{"formula": "TaWSe4", "sg": "P-6m2", "case": "Bi substituting for Se (next to 3 Ta), 25% Bi", "xc": "r2SCAN", "density of states N(E) averaged over approximately EF ± 0.4 eV [states/eV per atom]": 0.209}
{"formula": "ordered ZnSe0.2Te0.8", "sg": "R3m", "case": "(11-20) slab, 8.5-Å-thick slab", "xc": "PBE", "remark": "doubtful: it includes the strain energy of another functional's geometry", "surface energy σ [J m-2]": 0.26}
{"formula": "LaY5Nb2O14", "sg": "C2/m", "xc": "PBE", "volume [Å³ per atom]": 13.6}
{"formula": "SrBiSbO6", "sg": "P312", "case": "(11-20) slab, 10.9-Å-thick slab", "xc": "HSE06@PBE", "calculated minimum direct band gap [eV]": 2.767}
{"formula": "BiSi2NbO8", "sg": "I-4m2", "xc": "r2SCAN", "lattice parameter along the a axis [Å]": 6.812, "lattice parameter c [Å]": 5.981, "crystallographic density Dx [g/cm^3]": 5.816, "mean nearest-neighbour (NN) spacing [Å]": 1.733, "separation of the closest pair of atoms [Å]": 1.625}
{"formula": "Bi2Sb2Te5Se", "sg": "Pm", "xc": "PBE+D3(BJ)", "crystallographic density Dx [g/cm^3]": 7.220, "mean nearest-neighbour (NN) spacing [Å]": 3.003, "lattice parameter along the a axis [Å]": 7.430, "unit-cell edge length b [Å]": 4.289, "lattice parameter c [Å]": 10.25, "β (conventional cell) [°]": 103.9}
{"formula": "HfPtSSe3", "sg": "P3m1", "case": "P at the Se position (P_Se) (site 1 of 3), site fraction 1/12", "xc": "PBE+D3(BJ)", "density of states N(E) averaged over approximately EF ± 0.4 eV [states/eV per atom]": 0.230}
{"formula": "NbP", "sg": "I4_1md", "xc": "PET-MAD-S 1.6 (machine-learned potential)", "volume [Å³ per atom]": 16.0}
{"formula": "Al8N2As4SbP", "sg": "Fmm2", "xc": "r2SCAN", "average electron effective mass [m_0]": 0.17}
{"formula": "InGaAs2", "sg": "P-4m2", "case": "neutral As interstitial, 24-atom cell", "xc": "PBEsol", "max. displacement of host atoms [Å]": 1.347}
{"formula": "fcc Tc", "case": "(001) slab, 3.9-Å-thick slab", "xc": "PBE", "density of states N(E) averaged over approximately EF ± 0.2 eV [states/eV per atom]": 1.277}
{"formula": "Sr", "sg": "Im-3m", "case": "(110) slab, 16.5-Å-thick slab", "xc": "PW91", "work function [eV]": 2.62, "measured": "Sr (Fm-3m): work function = 2.74 eV (mean of literature values, surface cleanliness less certain)"}
{"formula": "CdZnGeO4", "sg": "Pmma", "xc": "PBE", "remark": "doubtful", "hole conductivity effective mass (directional harmonic mean) [m_0]": 2.960}
{"formula": "WMo", "sg": "Pmmm", "case": "Zr substituting for W (next to 4 Mo and 4 W), 6.25% Zr", "xc": "PBEsol", "density of states N(E) averaged over approximately EF ± 0.4 eV [states/eV per atom]": 0.511}
{"formula": "SiGeO4", "sg": "C2221", "xc": "PBEsol", "average distance from Ge to its 4 nearest neighbors [Å]": 1.760}
{"formula": "BiSbSe3", "sg": "Cc", "case": "(010) slab, 7.5-Å-thick slab", "xc": "rSCAN", "remark": "doubtful: it includes the strain energy of another functional's geometry", "surface energy σ [J m-2]": 0.05}